Simulation summary

With DFT (r2SCAN), we obtain for the (110) surface of magnesium metaphosphate (MgP2O6) in No. 15 (terminated by O over MgO) a Δz of surface O (positive away from the slab center) of 0.13 Å.

With r2SCAN+rVV10, we obtain for a (11-20)-oriented CdAlSbS surface in No. 160 (terminated by CdAlSbS over CdAlSbS) a Δz of surface Cd (positive away from the slab center) of -0.61 Å, a Δz of surface S (positive away from the slab center) of -0.13 Å, a Δz of surface Al (positive away from the slab center) of -0.48 Å and a Δz of surface Sb (positive away from the slab center) of 0.43 Å.

Calculations on a (010)-oriented ZnVO3 surface in No. 2 (terminated by O over VO) with DFT (r2SCAN) yield a Δz of surface O (positive away from the slab center) of 0.01 Å.

With DFT (r2SCAN), we obtain for a (11-1)-oriented SrCeI4 surface in No. 15 (terminated by half a layer of I over I) a Δz of surface I (positive away from the slab center) of -0.02 Å.

With DFT (r2SCAN), we obtain for the (120) surface of Cu2HgSiS4 in Pmn21 (ending in Si over CuS) a Δz of surface Si (positive away from the slab center) of -0.79 Å.

With DFT (r2SCAN), we obtain for the (0001) surface of YCo3 in R-3m (ending in half a plane of Co over Y) a Δz of surface Co (positive away from the slab center) of -0.36 Å.

Calculations on a (001)-oriented Zr6Zn5Ga surface in No. 71 (terminated by Zr2Zn2 over Zr2ZnGa) with DFT (r2SCAN) yield a Δz of surface Zr (positive away from the slab center) of -0.02 Å.

Calculations on a (010)-oriented Ba2SnS4 surface in No. 40 (terminated by half a layer of Ba over S) with r2SCAN+rVV10 yield a Δz of surface Ba (positive away from the slab center) of -0.48 Å.

With DFT (r2SCAN), we obtain for the (110) surface of V8Mn in I4/mmm (ending in 3 V over V2Mn) a Δz of surface V (positive away from the slab center) of -0.04 Å.

Calculations on a (10-10)-oriented WNiP surface in No. 189 (terminated by half a layer of WNiP over Ni) with DFT (r2SCAN) yield a Δz of surface P (positive away from the slab center) of -0.03 Å, a Δz of surface W (positive away from the slab center) of -0.53 Å and a Δz of surface Ni (positive away from the slab center) of -0.18 Å.

With DFT (r2SCAN), we obtain for a (10-1)-oriented K3La(AsO4)2 surface in No. 4 (terminated by O over KO2) a Δz of surface O (positive away from the slab center) of -0.08 Å.

Calculations on the (114) surface of Mg3CdTe4 in P-4m2 (ending in Mg3CdTe4 over Mg3CdTe4) with r2SCAN+rVV10 yield a Δz of surface Te (positive away from the slab center) of 0.20 Å, a Δz of surface Mg (positive away from the slab center) of -0.52 Å and a Δz of surface Cd (positive away from the slab center) of -0.58 Å.

With DFT (r2SCAN), we obtain for a (010)-oriented Ho2Cu(SO4)2(TeO3)2 surface in No. 2 (terminated by O over O and Te) a Δz of surface O (positive away from the slab center) of -0.16 Å.

Calculations on a (001)-oriented LuWO4Cl surface in No. 2 (terminated by O over W) with DFT (r2SCAN) yield a Δz of surface O (positive away from the slab center) of -0.09 Å.

With DFT (r2SCAN), we obtain for a (100)-oriented KNaGdNbO5 surface in No. 129 (terminated by 2 O over KNaGdNbO) a Δz of surface O (positive away from the slab center) of -0.13 Å.

Calculations on a (103)-oriented La3Ta2N5Se2 surface in No. 139 (terminated by half a layer of La over Se) with DFT (r2SCAN) yield a Δz of surface La (positive away from the slab center) of -0.41 Å.